First-principles data

compound	symmetry	case	functional	remark	result
Na2Au	I4/mcm	r2SCAN structure	HSE06 + Boltzmann transport with a constant mean free path	the same calculation in r2SCAN missed its lab check; a component's sign depends on the scattering that is assumed; so anisotropic that a polycrystal's value can lie far from the mean	ordinary Hall coefficient R0 at 295 K in a weak field parallel to a (negative for electron-like carriers) -2.02 ×10⁻¹⁰ m³/C; low-field ordinary RH (295 K, H ∥ c) -1.16 ×10⁻¹⁰ m³/C; ordinary RH at 295 K (low-field limit, directional average, negative if electron-like) -1.73 ×10⁻¹⁰ m³/C
clean Ge(100)-p(2×2) with buckled dimers	-	methylsilane adsorbed, 1.28 nm² of surface per supercell	r2SCAN+rVV10	-	shortest adsorbate–surface H–Ge distance (H of the adsorbate, Ge of the surface) 1.92 Å; maximum Si-H bond elongation upon adsorption 4 %
the reaction Mo((CH3)3CN)2(N(CH3)2)2* → Mo((CH3)3CN)2(N(CH3)2)* + N(CH3)2* on Mo(110) precovered with 9.1 NH per nm²	-	1.75 nm² cell	harmonic transition-state theory on optB88-vdW//rev-vdW-DF2	the same calculation in rev-vdW-DF2 missed its lab check on clean surfaces' barriers; it may split as it lands; the layer rearranges into a higher form than its reference, and a lower one may exist; may be too fast, as any rise to the separated fragments isn't counted	decadic logarithm of the forward rate coefficient in s⁻¹ at 200 °C -4.7; decadic logarithm of the forward rate coefficient in s⁻¹ at 300 °C -2.7; decadic logarithm of the forward rate coefficient in s⁻¹ at 400 °C -1.4
electron-induced loss of a singly charged chlorine cation from gas-phase SnCl2Br2 leaving neutral SnClBr2 and 2 free electrons	-	-	r2SCAN-D4//ωB97X-D3(BJ)	not checked against measurements	Eth (thermochemical, 0 K) 16.44 eV
bare Rh(111)	-	F atom (bonded to C; one of 2 alike) of intact adsorbed CF2, coverage 1.01 per nm²	PBEsol ΔSCF on r2SCAN+rVV10 geometries	not checked against measurements	F 1s binding energy plus the adsorbate-free surface's work function minus the 1s binding energy of F bonded to C in gaseous CF2 -4.72 eV
SiH2Cl2 adsorbed on hydroxylated anatase TiO2(001), with 4.7 terminal OH per nm²	-	coverage 0.78 per nm², intact	r2SCAN+rVV10	partly dissociated, with a bond stretched by over 18%; the real surface's reconstruction is left out	surface deformation energy 1.88 eV; ΔE_def of the adsorbate 2.69 eV; interaction energy of the deformed adsorbate and surface -5.39 eV; nonlocal dispersion contribution to the adsorption energy -0.40 eV; adsorption-induced change in zero-point energy 0.05 eV; highest harmonic wavenumber of the adsorbate 2297 cm^-1
clean silicon(001)-2×1 with its top two layers of germanium	-	neutral Sb atom on Si's site, slab model with a 2.36 nm² lateral cell	RPBE//r2SCAN+rVV10	r2SCAN+rVV10 missed its lab check; may include the trapping of the dopant's carrier	segregation energy from the ninth to the third atomic layer (between the dimer rows), negative if favourable -0.47 eV; ΔE_seg (L9 → L4, trough site between dimer rows), <0 favourable -0.35 eV; E_seg(9→4), site below a dimer row, negative = favourable -0.19 eV; energy change on moving the atom from the ninth to the sixth layer -0.17 eV
rhombohedral ZnInGaO4 (zinc indium gallium oxide)	R3m	Se-on-O substitution (SeO), ordered crystal model, uncharged defect, O site in a 1 Ga/3 Zn coordination shell	r2SCAN meta-GGA	-	off-center displacement of Se 0.26 Å
O vacancy with 2 Cl added, near the interface between amorphous SiO2 and the amorphous InGaZnO4 beneath it (model 2)	-	0.5 Å deep in a-InGaZnO4, measured from interface 1	HSE06 hybrid DFT	one site in one model; includes a wider rearrangement of the stack; a lower structure may be missing; not checked against measurements	energy of reaction for passivation, atoms referenced to Cl2 molecules, Fermi energy at midgap of a-InGaZnO4 (negative = exothermic) -1.05 eV; E_pass for passivation with 2 HCl molecules and H2 evolution, negative if exothermic, EF = midgap of amorphous InGaZnO4 0.91 eV
sapphire (Al2O3)	-	interstitial Si (Si_i), net charge +4 per defect, number density 1 x 10^20/cm^3, scattering by free charge carriers excluded	r2SCAN + T-matrix and Boltzmann transport	this method missed its lab check on dopants that give free carriers; the defect's scattering is probably a little low	phonon thermal conductivity normal to the c-axis at 300 K 27.8 W/mK; c-axis lattice thermal conductivity κL at 300 K 28.6 W/mK
hydroxylated bixbyite Y2O3(111), with 3.1 bridging OH per nm², after adsorbing 1.0 HF per nm²	-	1.94 nm² cell	r2SCAN+rVV10	-	number of cleaved back bonds in the supercell 0.0
gas-phase reaction SiMe2F2 → SiMe2F + F	-	-	r2SCAN-D4//PBE0-D3(BJ)	-	bond dissociation enthalpy (BDE) at 298 K 665.3 kJ mol⁻¹
the gas-phase insertion RuCl2(CO)3 + SiH2 → Ru(SiH2Cl)Cl(CO)3	-	-	r2SCAN-D4//ωB97X-D3(BJ)	the same calculation in ωB97M-V missed its lab check on transition metals' reaction enthalpies	298 K reaction enthalpy -371.7 kJ mol⁻¹
bare Pt(111)	-	reaction MoCp2H2 → C10H11Mo* + H* (by C-H scission; MoCp2H2 = bis(cyclopentadienyl)dihydridomolybdenum), 1.07 nm² cell	RPBE//r2SCAN+rVV10	r2SCAN+rVV10 missed its lab check on barriers; its electronic state is in doubt; the adsorbed molecule has a nearly broken bond	energy barrier with respect to the adsorbed state 0.29 eV
isolated Cu atom on free-standing monolayer 1H-MoS2 with one Re-for-Mo substitution	-	relaxed adsorption geometry	r2SCAN+rVV10	this method missed its lab check	vertical distance from the sheet midplane 2.70 Å
gas-phase dissociation AlCpH2 → AlCpH + H	-	-	CCSD(T)//ωB97X-D3(BJ)	not checked against measurements	BDE at 0 K 3.36 eV
gas-phase dissociation Ti(NH2)(NMe2)2 → Ti(NMe2)2 + NH2	-	-	B2GP-PLYP-D3(BJ)//ωB97X-D3(BJ)	not checked against measurements	BDE at 0 K 4.13 eV
4H-SiC	-	O–O defect pair (O_i–O_i), polytype 4H, total charge Q = 0, local symmetry Cs	PBEsol at r2SCAN's lattice	-	minimum O-C bond distance at the defect site 1.389 Å; 2nd shortest d(O–C) at the defect 1.419 Å
gas-phase reaction SiMe3(Me-amd) → SiMe3 + Me-amd	-	Me-amd: N,N'-dimethylacetamidinato	a collision-limit estimate on r2SCAN-D4//PBE0-D3(BJ)	not checked against measurements	upper limit of log10 k∞ (k∞ in s⁻¹) at 200 °C -20.0; upper limit of log10 k∞ (k∞ in s⁻¹) at 300 °C -13.0; upper limit of log10 k∞ (k∞ in s⁻¹) at 400 °C -8.0
methylated amorphous SiO2 with 2.8 × 10¹⁴ Si-CH3/cm² and 1.4 × 10¹⁴ OH/cm² (SiOCH model)	-	reaction O-H* + Mo(cht)(CO)3 → O-Mo(CO)3(cht·H)* (Mo(cht)(CO)3 = tricarbonyl(cycloheptatriene)molybdenum), 1.45 nm² supercell, gas pressure 10 Pa	transition-state theory on HSE06-D3(BJ)//r2SCAN+rVV10	r2SCAN+rVV10 missed its lab check on sticking probabilities; a lower path may exist; a structure isn't fully relaxed; one patch of a glass that a learned potential made; the product can fall back, so it assumes a further step that takes 1 s; the slab may have a lower form	log10(net TOF / s⁻¹) at 150 °C, without competing reactions -8.6; log10(net TOF / s⁻¹) at 250 °C, without competing reactions -9.8; log10(net TOF / s⁻¹) at 350 °C, without competing reactions -10.6; log10(net TOF / s⁻¹) at 450 °C, without competing reactions -11.2
gaseous NbO(OH)	-	name: hydroxooxoniobium	binary-encounter-Bethe (BEB) theory on Hartree-Fock orbitals with an ωB97M-V threshold	not checked against measurements; Hartree-Fock's electronic state may differ from DFT's	electron-impact total ionization cross section (TICS) at 8 eV 0.0910 Å²; electron-impact total ionization cross section (TICS) at 10 eV 0.430 Å²; electron-impact total ionization cross section (TICS) at 12 eV 0.822 Å²; electron-impact total ionization cross section (TICS) at 15 eV 1.60 Å²; electron-impact total ionization cross section (TICS) at 20 eV 3.25 Å²; electron-impact total ionization cross section (TICS) at 30 eV 5.44 Å²
gas-phase reaction CH3CH2OH + cyclo[OSiH2OSiH2OSiH2OSiH2] → CH3CH2OSiH2OSiH2OSiH2OSiH2OH	-	second reactant: a molecular model of a siloxane ring of four Si; surface modeled: silica	PBE0-D3(BJ)//ωB97X-D3(BJ)	not checked against measurements	298 K reaction enthalpy -18.8 kJ mol⁻¹
amorphous oxide with a metal composition of In:Ga:Zn = 3:1:2	-	O atom (neighbours In at 2.03 Å (which has 5 O), In at 2.05 Å (6 O), In at 2.08 Å (6 O)), undefected host, quenched structure no. 3	HSE06 ΔSCF on r2SCAN geometries	not checked against measurements; a learned potential made the glass	O 1s binding energy relative to the average for oxygen in the defect-free film -0.18 eV
methylated silica glass (SiCOH) with equal numbers of methyl groups and Si atoms (simulation cell Si22C22O33H66)	-	reaction Si-CH3 + HCl → Si-Cl + CH4 of one molecule with one Si-CH3 bond, one typical bond, r = 1.84 Å, θ(Si–C–X) = 111°/111°/111°, nearest neighbors of attacked Si: 3 O and 1 C, of leaving C: 3 H and 1 Si	rev-vdW-DF2 on r2SCAN+rVV10 geometries	not checked against measurements; the glass is a bond-switching model	encounter complex energy relative to the infinitely separated molecule and glass -0.50 eV
a 5-layer stack of GaSe in AbbA BccB AbbA BccB AbbA stacking	-	sites lettered from the bottom, anions in capitals	DFT-LDA	not checked against measurements	a (constrained to the monolayer lattice constant aML) 3.706 Å; electrostatic potential of the top vacuum region relative to the bottom one 0.0 mV; out-of-plane 2D polarization (positive upward) 0.000 pC/m
amorphous In-Zn oxide (In:Zn = 1:3)	-	O atom (bonded to 1 In and 3 Zn at 1.94 to 2.13 Å), defect-free, quenched sample 1	r2SCAN meta-GGA	such values missed their lab check; a learned potential made the glass	oxygen-17 quadrupolar coupling C_Q -1.35 MHz; quadrupolar asymmetry 0.76
reaction W(cyclo[CCHCHCHCHCH])* → W* + cyclo[CCHCHCHCHCH]* on Si-terminated tetragonal WSi2(112)	-	-	harmonic transition-state theory on RPBE//rev-vdW-DF2	only an estimate, as no saddle converged	decadic logarithm of the forward rate coefficient in s⁻¹ at 200 °C -1.9; decadic logarithm of the forward rate coefficient in s⁻¹ at 300 °C 0.9; decadic logarithm of the forward rate coefficient in s⁻¹ at 400 °C 2.8; log10 kb (s⁻¹ per site, unit coverages) at 300 °C 9.4
an isolated pair of neutral Si and Ru atoms	-	lowest electronic state found, spin-unrestricted	scalar-relativistic r2SCAN	-	expectation value of S² at a separation of 0.5 Å 2.00; expectation value of S² at a separation of 0.6 Å 2.01; expectation value of S² at a separation of 0.7 Å 2.01; expectation value of S² at a separation of 0.8 Å 2.01; expectation value of S² at a separation of 0.9 Å 2.01; expectation value of S² at a separation of 1 Å 0.00
dissociative electron attachment to gas-phase GaHCl2 yielding GaHCl⁻ + Cl	-	-	r2SCAN-D4//ωB97X-D3(BJ)	not checked against measurements	Eth (thermochemical, 0 K) 2.45 eV
one added water molecule (whole or as two hydroxyls) in amorphous In-Ga-Zn oxide (In:Ga:Zn = 2:3:1)	-	at a site beside a void where it rests at charge 0 as two hydroxyls, with O bonded to Ga at 2.03 Å, In at 2.29 Å, In at 2.57 Å, and O bonded to Zn at 2.08 Å, In at 2.16 Å, Ga at 2.28 Å	HISS	a learned potential made the glass; not checked against measurements, and a related check on crystals missed; one site in one model	energy change on splitting the molecule into two hydroxyl groups -0.50 eV
gas-phase dissociative electron attachment e⁻ + GeH3(OtBu) → GeH3 + OtBu⁻	-	-	PBE0-D3(BJ)//ωB97X-D3(BJ)	not checked against measurements	Eth (thermochemical, 0 K) 1.88 eV
the gas-phase reaction HfCpCl3 + C6H5OH → Hf(OC6H5)Cl3 + CpH	-	second reactant: a molecular model of a phenolic hydroxyl; surface modeled: an oxidised carbon mask, or a resist	PW6B95-D3(BJ)//ωB97X-D3(BJ)	not checked against measurements	298 K reaction enthalpy 27.2 kJ mol⁻¹